DFT results

DFT (r2SCAN) gives cubic Cu4SnBi (#216) an average volume per atom of 16.2 Å3/atom.

hybrid DFT (HSE06) gives monoclinic Y4AsP2Se (#10) (-1.5% (001) biaxial strain) an average volume per atom of 22.9 Å3/atom.

DFT (PBEsol) predicts that trigonal Hg3Zn5S5Se3 (#156) (-2.4% (0001) biaxial strain) has an average volume per atom of 21.8 Å3/atom.

DFT (PBEsol) gives orthorhombic TiTaGe (#59) an average volume per atom of 16.6 Å3/atom.

SevenNet-l3i5+D3(BJ) (machine-learned potential) predicts that trigonal Ca2Al2Se5 (#164) has an average volume per atom of 25.5 Å3/atom.

DFT (PBEsol) gives rhombohedral Ta2PtAl3 (#166) an average volume per atom of 15.3 Å3/atom.

hybrid DFT (HSE06) gives orthorhombic W2Cr3Mo (#38) an average volume per atom of 13.5 Å3/atom.

SevenNet-0 (machine-learned potential) predicts that orthorhombic Ag2POF5 (#44) has an average volume per atom of 16.8 Å3/atom.